Calculated properties

Compound & Symmetry & Case & Method & Remark & me* [m0] \\
\hline
Mn2Ag2NiO6 & R3, #146 & - & r²SCAN & - & 1.21 \\
LiNbO3-type TiMgO3 & - & +1.5% uniaxial strain parallel to [1-100] & MGGAC & doubtful & 1.89 \\
C8H18N2Te4 & C2/m, #12 & ε_biax = +0.75% in the (100) plane & HSE06+D3(BJ) & - & 1.19 \\
C7H11NO5 & P-1, #2 & +1% uniaxial strain parallel to [010] & HSE06+D3(BJ) & doubtful & 6.13 \\
O & P42/mnm & - & rVV10 & - & 1.75 \\
La2OSeF2 & R-3m & at 4 GPa & PBEsol & - & 1.36 \\
C16H24B2P2 & P-1, #2 & at a pressure of 1 GPa & r2SCAN+D3(BJ) & - & 2.19 \\
Zr2HfS5Te & P1, #1 & ε_biax = -2% in the (001) plane & r2SCAN+D3(BJ) & doubtful & 0.52 \\
Al7NP6 & R3m, #160 & in the unit cell of Ga7NP6 & PBEsol & - & 0.29 \\
CuC2N3 & Pnma, #62 & ε_biax = +2% in the (001) plane & PBEsol & doubtful & 0.62 \\
SrCaMgPAs & Cmc21 & +1.2% biaxial strain in the (100) plane & PBEsol+D3(BJ) & - & 0.33 \\
GaB4As3PSb & P1 & -1% biaxial strain in the (100) plane & PBEsol & - & 0.30 \\
AlGaSTeSe & P1, #1 & ε_biax = -1.5% in the (100) plane & vdW-DF3-opt2 & - & 0.26 \\
Ga3N2P & R32, #155 & - & r²SCAN & - & 0.25 \\
C3H20N4S10 & Fmm2 & - & r2SCAN+rVV10 & - & 0.99 \\
AgC4N3 & Ima2 & at 2 GPa & MS1 & doubtful & 3.35 \\
BN & P-6m2, #187 & +3% uniaxial strain parallel to [1-100] & HLE16 & doubtful & 1.40 \\
Tl3SeO4F & I4/mcm & - & LAK & doubtful & 0.73 \\
NbTaY2O8 & P2, #3 & - & r²SCAN & doubtful & 3.80 \\
AgZnTaO4 & I-4 & - & r²SCAN & - & 0.53 \\
C4H6N4O3Se2 & P-1, #2 & - & HSE06+D3(BJ) & - & 2.59 \\
CaSrNI & R-3m, #166 & - & r²SCAN & - & 0.53 \\
high-pressure clinoenstatite (MgSiO3) & C2/c, #15 & +2% (100) biaxial strain, out-of-plane dimension fixed & r²SCAN & - & 0.42 \\
Ba2SrS3 & P-3m1 & - & PBEsol & - & 0.42 \\